Relaxed structures from a DFT study of Te on P's site at the In core of the 30° Shockley partial in InP (F-43m)

They can include metastable forms and reference structures, such as a clean host or a free molecule. Learned potentials proposed many of the starting structures, and made any amorphous part.

The defect in the perfect supercell (In288P287Te), relaxed in r2SCAN:
576
Lattice="21.7031 -20.4618 0 21.7031 20.4618 0 0 0 16.707" pbc="T T T"
P 21.707 -17.9 0.001
In 24.12 -17.05 0.001
P 16.88 -14.487 0.001
P 24.114 -14.493 0.001
In 19.293 -13.636 0.001
In 26.525 -13.644 0.001
P 12.057 -11.08 0
P 19.29 -11.081 0
P 26.52 -11.085 0.001
In 14.468 -10.228 0
In 21.701 -10.23 0
In 28.93 -10.238 0.004
P 14.468 -7.672 0
P 21.7 -7.673 0
P 28.93 -7.677 0.001
In 9.647 -6.819 0
In 16.879 -6.82 0
In 24.11 -6.821 0
In 31.34 -6.837 0.02
P 9.647 -4.263 0
P 16.878 -4.263 0
P 24.107 -4.264 0
P 31.29 -4.272 0.017
P 38.632 -4.272 0.038
In 4.831 -3.409 0
In 12.058 -3.411 0
In 19.288 -3.411 0
In 26.513 -3.407 0
P 4.826 -0.852 0
P 12.058 -0.854 0
P 19.29 -0.854 0
P 26.52 -0.851 0
P 33.749 -0.796 0.018
P 41.005 -0.848 0.002
In 0.014 0.006 0.002
In 7.238 -0.002 0
In 14.469 -0.003 0
In 21.7 0 0
In 28.924 0.009 0.008
In 36.183 0.015 0.021
P 7.235 2.556 0
P 14.469 2.555 0.001
P 21.702 2.557 0
P 28.934 2.563 0
P 36.173 2.567 0.002
In 9.646 3.404 0.001
In 16.881 3.402 0
In 24.112 3.411 0
In 31.342 3.422 0
In 38.587 3.421 0.004
P 9.644 5.962 0.001
P 16.883 5.961 0.001
P 24.115 5.968 -0.001
P 31.348 5.976 -0.001
In 12.056 6.806 0.002
In 19.294 6.814 0.001
In 26.525 6.822 0
In 33.76 6.826 0.001
P 12.057 9.367 0.002
P 19.296 9.374 0.001
P 26.527 9.379 0
In 14.481 10.181 0.02
In 21.708 10.227 -0.001
In 28.938 10.234 0
P 14.492 12.747 0.036
P 21.709 12.786 0.001
P 28.938 12.791 0
In 24.122 13.641 0.001
P 24.122 16.198 0.001
In 19.345 17.057 0.02
In 33.617 -3.311 0.236
In 20.502 -17.047 2.09
P 20.497 -14.491 2.089
P 27.731 -14.495 2.089
In 15.675 -13.634 2.09
In 22.909 -13.641 2.089
P 15.674 -11.079 2.089
P 22.905 -11.084 2.089
P 30.139 -11.088 2.09
In 10.852 -10.227 2.088
In 18.085 -10.228 2.089
In 25.315 -10.233 2.09
P 10.852 -7.671 2.088
P 18.084 -7.672 2.088
P 25.313 -7.676 2.09
P 32.548 -7.684 2.099
In 13.263 -6.819 2.088
In 20.494 -6.821 2.089
In 27.722 -6.825 2.092
In 34.952 -6.838 2.1
P 6.033 -4.262 2.089
P 13.263 -4.263 2.088
P 20.493 -4.264 2.088
P 27.703 -4.267 2.096
P 34.98 -4.272 2.135
In 8.444 -3.41 2.089
In 15.673 -3.411 2.088
In 22.901 -3.41 2.089
In 30.097 -3.404 2.116
In 37.389 -3.39 2.101
P 1.213 -0.851 2.091
P 8.442 -0.853 2.089
P 15.674 -0.854 2.088
P 22.905 -0.853 2.088
P 30.136 -0.847 2.093
P 37.386 -0.842 2.099
In 3.625 0.002 2.09
In 10.853 -0.003 2.089
In 18.085 -0.003 2.088
In 25.313 0.002 2.09
In 32.534 0.042 2.116
In 39.804 0.009 2.091
P 3.62 2.559 2.089
P 10.852 2.555 2.09
P 18.087 2.554 2.089
P 25.319 2.558 2.088
P 32.548 2.587 2.097
P 39.792 2.563 2.09
In 6.031 3.409 2.089
In 13.264 3.403 2.09
In 20.497 3.408 2.088
In 27.727 3.415 2.089
In 34.967 3.422 2.093
P 13.264 5.962 2.091
P 20.499 5.966 2.089
P 27.731 5.971 2.088
P 34.966 5.976 2.09
In 8.438 6.814 2.09
In 15.679 6.798 2.094
In 22.91 6.819 2.088
In 30.141 6.827 2.088
P 15.687 9.356 2.105
P 22.912 9.377 2.088
P 30.143 9.383 2.088
In 10.848 10.214 2.091
In 18.094 10.223 2.091
In 25.323 10.231 2.088
P 18.093 12.784 2.092
P 25.324 12.788 2.089
In 20.508 13.636 2.09
In 27.735 13.643 2.088
P 20.523 16.195 2.105
In 22.932 17.055 2.094
P 21.705 -17.903 4.177
In 24.118 -17.051 4.177
P 16.88 -14.491 4.177
P 24.114 -14.494 4.177
In 19.292 -13.639 4.178
In 26.525 -13.643 4.178
P 12.057 -11.079 4.177
P 19.29 -11.083 4.177
P 26.523 -11.085 4.177
In 14.468 -10.227 4.178
In 21.7 -10.231 4.178
In 28.933 -10.235 4.179
P 14.468 -7.671 4.177
P 21.699 -7.674 4.177
P 28.932 -7.675 4.179
In 9.648 -6.819 4.177
In 16.879 -6.82 4.177
In 24.108 -6.822 4.178
In 31.338 -6.821 4.185
P 9.649 -4.262 4.176
P 16.877 -4.263 4.176
P 24.101 -4.264 4.18
P 31.342 -4.262 4.18
P 38.591 -4.264 4.178
In 4.833 -3.409 4.179
In 12.059 -3.41 4.177
In 19.287 -3.412 4.176
In 26.505 -3.408 4.185
In 33.75 -3.403 4.208
P 4.827 -0.852 4.178
P 12.058 -0.853 4.177
P 19.29 -0.855 4.176
P 26.519 -0.851 4.178
P 41 -0.851 4.179
P 33.757 -0.846 4.18
In 0.008 0.003 4.178
In 7.239 0 4.177
In 14.47 -0.003 4.177
In 21.699 -0.001 4.177
In 28.926 0.008 4.181
In 36.169 0.01 4.186
P 7.236 2.557 4.177
P 14.47 2.555 4.178
P 21.703 2.557 4.176
P 28.933 2.563 4.178
P 36.172 2.564 4.179
In 9.647 3.407 4.178
In 16.883 3.401 4.179
In 24.112 3.411 4.176
In 31.338 3.429 4.186
In 38.585 3.416 4.179
P 9.646 5.966 4.177
P 16.886 5.959 4.182
P 24.116 5.968 4.176
P 31.346 5.981 4.179
In 12.058 6.813 4.178
In 19.295 6.816 4.177
In 26.525 6.823 4.176
In 33.759 6.828 4.178
P 12.058 9.374 4.179
P 19.297 9.375 4.179
P 26.528 9.38 4.176
In 14.47 10.221 4.18
In 21.709 10.227 4.178
In 28.938 10.235 4.176
P 14.473 12.783 4.178
P 21.709 12.785 4.179
P 28.939 12.791 4.176
In 16.885 13.638 4.178
In 24.121 13.64 4.177
P 24.126 16.198 4.182
In 19.302 17.055 4.18
In 20.501 -17.049 6.265
P 20.497 -14.492 6.265
P 27.731 -14.495 6.265
In 15.674 -13.637 6.266
In 22.909 -13.641 6.265
P 15.673 -11.081 6.265
P 22.907 -11.084 6.265
P 30.141 -11.086 6.266
In 10.851 -10.226 6.266
In 18.084 -10.23 6.265
In 25.317 -10.233 6.266
P 10.852 -7.671 6.265
P 18.083 -7.673 6.265
P 25.315 -7.675 6.266
P 32.554 -7.677 6.265
In 13.263 -6.819 6.265
In 20.493 -6.822 6.266
In 27.722 -6.821 6.266
In 34.964 -6.83 6.265
P 6.037 -4.263 6.265
P 13.263 -4.262 6.265
P 20.488 -4.265 6.266
P 27.723 -4.263 6.266
P 34.977 -4.27 6.264
In 8.447 -3.409 6.265
In 15.673 -3.411 6.265
In 22.894 -3.41 6.266
In 30.129 -3.406 6.265
In 37.387 -3.406 6.265
P 1.211 -0.852 6.266
P 8.443 -0.852 6.265
P 15.674 -0.854 6.265
P 22.904 -0.853 6.265
P 37.381 -0.85 6.266
P 30.138 -0.849 6.265
In 3.623 0.001 6.265
In 10.854 -0.001 6.265
In 18.086 -0.006 6.265
In 25.311 0.004 6.265
In 32.545 0.012 6.265
In 39.794 0.006 6.266
P 3.619 2.558 6.265
P 10.853 2.557 6.265
P 18.089 2.551 6.265
P 25.316 2.56 6.265
P 32.551 2.567 6.266
P 39.791 2.561 6.265
In 6.03 3.409 6.265
In 13.265 3.405 6.266
In 20.498 3.407 6.265
In 27.725 3.416 6.265
In 34.963 3.42 6.266
P 13.265 5.964 6.266
P 20.501 5.965 6.265
P 27.73 5.972 6.265
P 34.965 5.974 6.266
In 8.439 6.816 6.265
In 15.676 6.813 6.265
In 22.912 6.818 6.265
In 30.138 6.833 6.266
P 15.679 9.373 6.265
P 22.914 9.376 6.264
P 30.142 9.387 6.265
In 10.848 10.225 6.266
In 18.09 10.227 6.265
In 25.325 10.231 6.265
P 18.09 12.786 6.264
P 25.325 12.788 6.265
In 20.503 13.639 6.264
In 27.736 13.643 6.265
P 20.505 16.197 6.265
In 22.918 17.053 6.265
In 31.339 -6.821 8.346
In 26.505 -3.407 8.346
In 33.751 -3.403 8.32
In 28.926 0.008 8.349
In 36.169 0.01 8.346
In 31.338 3.429 8.346
P 16.886 5.958 8.349
In 14.469 10.221 8.35
P 24.127 16.198 8.349
In 19.302 17.055 8.35
P 21.705 -17.903 8.354
In 24.117 -17.05 8.353
P 16.88 -14.491 8.354
P 24.114 -14.493 8.353
In 19.292 -13.639 8.353
In 26.525 -13.643 8.353
P 12.057 -11.079 8.354
P 19.29 -11.083 8.353
P 26.524 -11.085 8.354
In 14.468 -10.228 8.353
In 21.7 -10.231 8.353
In 28.934 -10.235 8.352
P 14.468 -7.672 8.354
P 21.699 -7.674 8.354
P 28.932 -7.676 8.353
In 9.648 -6.819 8.354
In 16.878 -6.82 8.354
In 24.108 -6.822 8.353
P 9.649 -4.262 8.354
P 16.877 -4.263 8.354
P 24.101 -4.264 8.352
P 31.342 -4.262 8.351
P 38.592 -4.265 8.351
In 4.834 -3.409 8.352
In 12.059 -3.411 8.354
In 19.287 -3.412 8.355
P 4.827 -0.852 8.353
P 12.058 -0.853 8.354
P 19.29 -0.855 8.355
P 26.519 -0.851 8.352
P 41 -0.851 8.352
P 33.757 -0.846 8.351
In 0.008 0.003 8.353
In 7.239 0 8.353
In 14.469 -0.003 8.354
In 21.699 -0.001 8.354
P 7.236 2.557 8.353
P 14.47 2.554 8.353
P 21.702 2.557 8.354
P 28.933 2.563 8.352
P 36.172 2.564 8.353
In 9.647 3.407 8.353
In 16.882 3.401 8.352
In 24.112 3.411 8.354
In 38.585 3.416 8.352
P 9.646 5.966 8.354
P 24.115 5.968 8.354
P 31.346 5.981 8.352
In 12.058 6.813 8.353
In 19.295 6.815 8.352
In 26.525 6.823 8.354
In 33.759 6.828 8.353
P 12.058 9.373 8.352
P 19.297 9.374 8.35
P 26.528 9.38 8.354
In 21.709 10.227 8.351
In 28.938 10.235 8.355
P 14.474 12.782 8.351
P 21.709 12.785 8.35
P 28.939 12.791 8.354
In 16.886 13.638 8.351
In 24.121 13.64 8.352
In 20.502 -17.047 10.441
P 20.497 -14.491 10.441
P 27.731 -14.495 10.442
In 15.675 -13.634 10.441
In 22.909 -13.641 10.441
P 15.674 -11.079 10.442
P 22.906 -11.084 10.441
P 30.14 -11.088 10.441
In 10.851 -10.228 10.442
In 18.085 -10.229 10.442
In 25.316 -10.233 10.441
P 10.852 -7.672 10.442
P 18.084 -7.672 10.442
P 25.314 -7.676 10.442
P 32.549 -7.684 10.433
In 13.263 -6.82 10.442
In 20.494 -6.821 10.442
In 27.722 -6.825 10.439
In 34.953 -6.837 10.428
P 6.033 -4.262 10.442
P 13.263 -4.263 10.442
P 20.493 -4.264 10.443
P 27.702 -4.267 10.435
P 34.98 -4.272 10.393
In 8.444 -3.41 10.442
In 15.673 -3.411 10.443
In 22.901 -3.41 10.443
In 30.097 -3.405 10.414
In 37.389 -3.391 10.428
P 1.212 -0.851 10.441
P 8.442 -0.853 10.442
P 15.674 -0.854 10.442
P 22.905 -0.853 10.442
P 30.136 -0.848 10.437
P 37.386 -0.842 10.433
In 3.625 0.002 10.441
In 10.853 -0.003 10.442
In 18.085 -0.003 10.443
In 25.313 0.002 10.441
In 32.534 0.042 10.415
In 39.804 0.009 10.44
P 3.619 2.559 10.441
P 10.852 2.555 10.441
P 18.087 2.554 10.442
P 25.318 2.558 10.442
P 32.549 2.587 10.435
P 39.791 2.563 10.441
In 6.031 3.409 10.441
In 13.264 3.403 10.441
In 20.497 3.407 10.442
In 27.727 3.415 10.441
In 34.967 3.421 10.439
P 13.264 5.962 10.441
P 20.499 5.965 10.441
P 27.731 5.971 10.442
P 34.967 5.975 10.442
In 8.439 6.814 10.441
In 15.679 6.799 10.436
In 22.91 6.819 10.442
In 30.14 6.827 10.443
P 15.687 9.357 10.425
P 22.911 9.377 10.441
P 30.143 9.382 10.443
In 10.849 10.215 10.44
In 18.095 10.222 10.438
In 25.323 10.231 10.442
P 18.093 12.784 10.437
P 25.324 12.788 10.441
In 20.509 13.636 10.438
In 27.735 13.643 10.442
P 20.523 16.194 10.425
In 22.932 17.055 10.436
In 33.617 -3.31 12.292
P 21.707 -17.9 12.53
In 24.119 -17.05 12.53
P 16.88 -14.487 12.53
P 24.114 -14.493 12.53
In 19.293 -13.637 12.53
In 26.525 -13.644 12.529
P 12.057 -11.081 12.531
P 19.29 -11.081 12.53
P 26.521 -11.085 12.53
In 14.468 -10.228 12.53
In 21.702 -10.23 12.53
In 28.93 -10.238 12.527
P 14.468 -7.672 12.53
P 21.7 -7.673 12.531
P 28.93 -7.677 12.53
In 9.647 -6.82 12.531
In 16.879 -6.82 12.53
In 24.11 -6.821 12.531
In 31.34 -6.837 12.511
P 9.647 -4.263 12.53
P 16.878 -4.263 12.531
P 24.107 -4.264 12.531
P 31.291 -4.272 12.512
P 38.633 -4.272 12.49
In 4.831 -3.409 12.531
In 12.058 -3.411 12.531
In 19.288 -3.411 12.531
In 26.513 -3.408 12.531
P 4.826 -0.852 12.53
P 12.058 -0.854 12.53
P 19.29 -0.854 12.531
P 26.52 -0.851 12.53
P 33.749 -0.796 12.513
P 41.005 -0.849 12.529
In 0.013 0.006 12.529
In 7.238 -0.002 12.53
In 14.469 -0.004 12.531
In 21.7 0 12.531
In 28.924 0.008 12.522
In 36.183 0.014 12.511
P 7.235 2.556 12.53
P 14.469 2.554 12.53
P 21.702 2.557 12.53
P 28.934 2.562 12.53
P 36.173 2.566 12.53
In 9.646 3.404 12.53
In 16.881 3.402 12.531
In 24.112 3.411 12.53
In 31.342 3.422 12.531
In 38.587 3.421 12.527
P 9.644 5.962 12.53
P 16.883 5.961 12.529
P 24.115 5.968 12.53
P 31.347 5.975 12.531
In 12.056 6.806 12.529
In 19.294 6.814 12.529
In 26.525 6.823 12.531
In 33.76 6.826 12.53
P 12.057 9.368 12.529
P 19.296 9.373 12.528
P 26.527 9.379 12.53
In 14.482 10.179 12.511
In 21.708 10.227 12.53
In 28.937 10.234 12.531
P 14.495 12.746 12.49
P 21.71 12.786 12.528
P 28.938 12.79 12.53
In 16.905 13.624 12.535
In 24.122 13.641 12.529
P 24.123 16.199 12.53
In 19.346 17.056 12.51
In 20.513 -17.036 14.619
P 20.501 -14.483 14.619
P 27.724 -14.501 14.619
In 15.675 -13.636 14.619
In 22.913 -13.636 14.619
P 15.674 -11.08 14.619
P 22.908 -11.08 14.619
P 30.121 -11.103 14.619
In 10.851 -10.228 14.619
In 18.085 -10.229 14.619
In 25.318 -10.231 14.619
P 10.852 -7.672 14.619
P 18.084 -7.672 14.619
P 25.318 -7.673 14.619
P 32.509 -7.715 14.619
In 34.966 -7.122 14.615
In 13.263 -6.82 14.619
In 20.494 -6.821 14.619
In 27.726 -6.822 14.619
P 6.033 -4.263 14.619
P 13.263 -4.263 14.619
P 20.493 -4.264 14.619
P 27.723 -4.264 14.619
Te 34.973 -4.264 14.617
In 8.444 -3.41 14.619
In 15.673 -3.411 14.619
In 22.901 -3.41 14.619
In 30.121 -3.39 14.618
In 37.67 -3.306 14.617
P 1.211 -0.852 14.619
P 8.441 -0.853 14.619
P 15.674 -0.854 14.619
P 22.906 -0.853 14.619
P 30.129 -0.842 14.618
P 37.402 -0.794 14.62
In 3.623 0 14.619
In 10.853 -0.003 14.619
In 18.085 -0.004 14.619
In 25.314 0.003 14.618
In 32.529 0.016 14.619
In 39.829 0.041 14.619
P 3.617 2.556 14.619
P 10.852 2.555 14.619
P 18.087 2.554 14.619
P 25.318 2.559 14.618
P 32.553 2.568 14.619
P 39.8 2.586 14.619
In 6.028 3.404 14.619
In 13.263 3.403 14.619
In 20.497 3.408 14.619
In 27.727 3.414 14.619
In 34.966 3.418 14.62
P 13.263 5.962 14.619
P 20.498 5.966 14.618
P 27.731 5.97 14.619
P 34.966 5.972 14.619
In 8.432 6.801 14.619
In 15.677 6.805 14.619
In 22.909 6.819 14.618
In 30.14 6.827 14.619
P 15.678 9.366 14.619
P 22.911 9.377 14.618
P 30.143 9.383 14.619
In 10.827 10.181 14.62
In 18.092 10.214 14.618
In 25.323 10.231 14.618
P 18.102 12.777 14.618
P 25.323 12.789 14.619
In 20.515 13.641 14.618
In 27.735 13.642 14.619
P 20.51 16.199 14.619
In 22.925 17.053 14.619
In 16.903 13.624 16.702
